crystal  symmetry  theory  density [g/cm^3]  mean nearest-neighbor separation [Å]  lattice constant a [Å]  minimum Al–neighbor distance d_min [Å]  experiment
AlN  F-43m  PBEsol  3.245  1.896  4.378  1.896  a = 4.38 Å (zincblende); AlN (P63mc): density 3.3 g/cm³ (ceramic, AlN > 97%)